DFT results

| Crystal | System | Method | Dipole moment [D] |
|---|---|---|---|
| gaseous BiPh2 | name: diphenylbismuth | ωB97M-V without VV10//ωB97X-D3(BJ) | 0.18 |